Within r2SCAN+U, the (100) surface of NdFeO3 in Pnma is found to have a specific surface energy of 1.3 J m⁻².
the (1 1 0) Tl2HgSnSe4 surface in I-42m, #121 was studied in r²SCAN, where its specific surface energy equals 0.2 J m⁻².
Within r²SCAN, the (011) surface of Li3SrPd in P21/m is found to have a specific surface energy of 0.5 J m⁻².
Within r2SCAN+rVV10, the (010) surface of Ca2CdAs2 in Cm is found to have a specific surface energy of 1.1 J m⁻².